monoclinic Ca5(BO3)3F in Cm, No. 8 was studied in r2SCAN meta-GGA, where its electron density of states mass equals 0.61 m_e, its effective density of conduction states at 300 K equals 1.2e+19 per cm³, its distance to the next conduction band equals 0.99 eV, its hole mass equals 3.8 m_e, its hole density of states mass equals 5.3 m_e and its effective density of valence states at 300 K equals 3.1e+20 per cm³.
Within r2SCAN meta-GGA, orthorhombic tantalum pentoxide in Pmmn, No. 59 is found to have an electron density of states mass of 0.96 m_e, an effective density of conduction states at 300 K of 2.3e+19 per cm³, a distance to the next conduction band of 0.00 eV, a hole mass of 2.4 m_e, a hole density of states mass of 4.9 m_e and an effective density of valence states at 300 K of 2.7e+20 per cm³.
tetragonal Ba3ZrS5 in I4/mcm, No. 140 was studied in r²SCAN+rVV10, where its electron density of states mass equals 2.8 m_e, its effective density of conduction states at 300 K equals 1.2e+20 per cm³, its distance to the next conduction band equals 0.19 eV, its hole mass equals 0.82 m_e, its hole density of states mass equals 0.99 m_e and its effective density of valence states at 300 K equals 2.5e+19 per cm³.
Within r2SCAN meta-GGA, NaCa2RhO4 in Cmmm is found to have an electron density of states mass of 0.92 m_e, an effective density of conduction states at 300 K of 2.2e+19 per cm³, a distance to the next conduction band of 1.06 eV, a hole mass of 2.1 m_e, a hole density of states mass of 3.1 m_e and an effective density of valence states at 300 K of 1.4e+20 per cm³.